- trigonal Nb2MnBa3O9 (P-3m1, #164): DFT-r2SCAN modulus of elasticity in shear 76 GPa, E 194 GPa
- Zr2Co (I4/mcm): DFT-PBEsol modulus of elasticity in shear 25 GPa, E 70 GPa
- monoclinic NbTi2C2 (C2/m, #12): DFT-r2SCAN modulus of elasticity in shear 129 GPa, E 321 GPa
- HfMoN2 (Pmmn): DFT-r2SCAN modulus of elasticity in shear 207 GPa, E 511 GPa
- orthorhombic TiZr2N (Immm, #71): DFT-PBEsol modulus of elasticity in shear 71 GPa, E 183 GPa
- trigonal Ru3Ba6O12Cl2 (P-3m1, #164): DFT-r2SCAN modulus of elasticity in shear 24 GPa, E 65 GPa
- monoclinic Nb8Gd7LaO32 (C2, #5): DFT-r2SCAN modulus of elasticity in shear 57 GPa, E 150 GPa
- PbZr2C MAX phase: DFT-PBEsol modulus of elasticity in shear 78 GPa, E 194 GPa
- cubic Sn8Ga7Pt8Fe (F-43m, #216): DFT-r2SCAN modulus of elasticity in shear 26 GPa, E 72 GPa
- Ca5CdO6 (C2/m): DFT-r2SCAN modulus of elasticity in shear 75 GPa, E 186 GPa
- Ti3Pd4 (Cmcm): DFT-r2SCAN modulus of elasticity in shear 44 GPa, E 121 GPa
- orthorhombic Ti4CO (Imma, #74): DFT-r2SCAN modulus of elasticity in shear 92 GPa, E 233 GPa
- Zr2CN (P4/mmm): DFT-r2SCAN modulus of elasticity in shear 184 GPa, E 443 GPa
- trigonal Al2SrSi2O8 (P-3c1, #165): DFT-r2SCAN modulus of elasticity in shear 44 GPa, E 114 GPa
- tetragonal Sn2BeMgAs4 (I-4, #82): DFT-r2SCAN modulus of elasticity in shear 33 GPa, E 84 GPa
- orthorhombic Ga11Fe4Mn9 (Cmmm, #65): DFT-r2SCAN modulus of elasticity in shear 49 GPa, E 127 GPa